First-principles data

Q: What does r²SCAN give for a neutral P vacancy in Ca10(O2)(PO4)6 (P-3) (P-rich)?
A: The formation energy before geometry optimization is 16.80 eV and the net magnetic moment change Δμ is 1 μB.

Task: estimate the r²SCAN result for the neutral vacancy in fcc aluminum (Al-rich chemical potentials).
Answer: formation energy before geometry optimization 0.79 eV

Q: What does r²SCAN+rVV10 give for a neutral missing S atom in Bi2GeS4 (#166) (6c position, (x, y, z) = (0, 0, 0.13), sulfur-rich environment)?
A: The formation energy before geometry optimization is 1.84 eV and the net magnetic moment change Δμ is 0.0 μB.

Task: estimate the r²SCAN result for a neutral missing O atom in InPO4 (indium phosphate) (#62) (8d site (0.13, 0.06, 0.35), O-rich conditions).
Answer: formation energy before geometry optimization 4.84 eV and net magnetic moment change Δμ 0.0 μB

Task: estimate the r²SCAN+rVV10 result for a neutral missing As atom in HgGa4As4Se (#160) (Wyckoff position 3a at (0, 0, 0.05), As-rich limit) (remark: ends as Hg on As's site beside a vacancy of Hg).
Answer: formation energy before geometry optimization 3.91 eV and net magnetic moment change Δμ 1 μB

Task: estimate the r²SCAN result for a neutral missing Ga atom in Ni-Ga compound Ni2Ga3 (#164) (2d site at (1/3, 2/3, 0.64), Ga-rich limit) (remark: ends as Ni on Ga's site beside a vacancy of Ni).
Answer: formation energy before geometry optimization 2.42 eV and net magnetic moment change Δμ 0.0 μB

Task: estimate the r²SCAN result for a neutral missing vanadium atom in brannerite-type magnesium metavanadate (V-rich chemical potentials).
Answer: formation energy before geometry optimization 16.86 eV and net magnetic moment change Δμ 1 μB

Q: What does r²SCAN give for a neutral missing S atom in cadmium zinc sulfide CdZn3S4 (#215) (S-rich chemical potentials)?
A: The formation energy before geometry optimization is 4.32 eV and the net magnetic moment change Δμ is 0.0 μB.

Task: estimate the r²SCAN result for a neutral missing O atom in alpha-quartz germania (#152) (O-rich chemical potentials).
Answer: formation energy before geometry optimization 4.31 eV and net magnetic moment change Δμ 0.0 μB

Task: estimate the r²SCAN result for a neutral missing O atom in BaIn2(P2O7)2 (#15) (8f (0.07, 0.32, 0.41), under oxygen-rich growth conditions).
Answer: formation energy before geometry optimization 4.89 eV and net magnetic moment change Δμ 0.0 μB

Q: What does r²SCAN give for a neutral missing Ba atom in barium iridium oxide BaIr2O6 (#162) (Ba-rich chemical potentials)?
A: The formation energy before geometry optimization is 8.62 eV and the net magnetic moment change Δμ is 0.0 μB.

Q: What does r²SCAN give for a neutral missing Zn atom in Ba-Zn compound BaZn2 (#15) (Zn-rich chemical potentials)?
A: The formation energy before geometry optimization is 0.91 eV.